Calculated properties

| Crystal | Symmetry | Theory | Remark | Result |
|---|---|---|---|---|
| CdHgZn2S4 | No. 1 | N12 | doubtful: it includes the strain energy of another functional's geometry | energy relative to the I-4 order 13.06 meV/atom |
| Ga2AlB2As5 | No. 8 | DFT-PBEsol | doubtful: the gap is so narrow that the bands may be inverted | electron effective mass 0.34 m_e |